Calculated properties

1. cubic MgTe<sub>2</sub>(110) on cubic Ge(110): r2SCAN+rVV10 with HSE06 band edges valence band lineup (film measured from the substrate) -1.38 eV, conduction band lineup (film measured from the substrate) -0.311 eV
2. tetragonal CdGeAs<sub>2</sub>(101) on cubic C(110): r2SCAN+rVV10 with HSE06 band edges valence band lineup (film measured from the substrate) 1.07 eV, conduction band lineup (film measured from the substrate) -3.78 eV